AgPtTaZn [I-4m2] / HSE06 (remark: doubtful: it relaxed to a cell whose proportions differ from the given one's by over 8%) / lowest Γ-point phonon frequency excluding acoustic modes (imaginary reported as negative): 107.9 cm^-1
WC-type ruthenium monoboride / HSE06 / lowest Γ-point phonon frequency excluding acoustic modes (imaginary reported as negative): 543.5 cm^-1